compound	system	method	remark	portion of the band attributable to the stated motion [%]
α-cristobalite SiO₂(101) slab bearing 4.9 single silanols (≡Si-OH) per square nanometer of surface	band of the torsion of OH bonded to Si (2 modes per cell) at the reacting site before the step Zr-O-H* + HfCl4 → Zr-O-HfCl3* + HCl (earlier: ZrCl4 binds at O-H and loses Cl as HCl, then H2O replaces the grafted group's Cl with OH, releasing HCl (three times)), 1.6 nm² cell	r2SCAN+rVV10	-	59
clean 2×1-reconstructed Si(001) surface	band of the rock of GeH2 bonded to Ge (mixed with the wag of H bonded to Ge and Si; rock of GeH2 bonded to two Ge; one mode per cell) at the reacting site after the step Ge2H6(g) → Ge2H5* + H* (at the two atoms of one dimer (bare Si and bare Ge)), 2.4 nm² cell	r2SCAN+rVV10	the product may have lower forms	32
β-Si3N4(0001) with 6.0 NH2 and 6.0 NH per nm²	band of the twist of NH2 bonded to Hf and Si (mixed with the rock of NH2 bonded to Si; the higher in wavenumber of 2 such; one mode per cell) at the reacting site after the step N-H* + N-Hf(NH2)3* → (N)2Hf(NH2)2* + NH3 (earlier: HfCl4 binds at N-H and loses Cl as HCl, then NH3 replaces the grafted group's Cl with NH2, releasing HCl (three times)), 1.5 nm² cell	r2SCAN+rVV10	the product may have lower forms	55
H-passivated Si₀.₅Ge₀.₅(100)-2×1 surface with one H atom per dimer atom	band of the rock of CH3 bonded to N (mixed with the rock of CH3 bonded to C; the lower in wavenumber of 2 such; 6 modes per cell) at the reacting site after the step Si-H* + Hf(NEtMe)4 → Si-Hf(NEtMe)3* + HNEtMe, 1.2 nm² cell	r2SCAN+rVV10	one random arrangement of the alloy; the product may have lower forms	54